With r2SCAN meta-GGA, we obtain for monoclinic La$_2$Pd$_4$Pt$_2$Si in C2/m a density of 11.04 g/cm³, a mean distance to the nearest neighbour of 2.574 Å, a lattice constant a of 9.845 Å, a lattice constant b of 5.771 Å, a lattice constant c of 6.105 Å and a β of the conventional cell of 103.3 °. With SevenNet-l3i5 (machine-learned potential), we obtain for tetragonal Al$_2$Cu$_2$NiPtTi$_2$ in P$\bar{4}$m2 (remark: without LO-TO splitting) a highest zone-center phonon of 278 cm-1.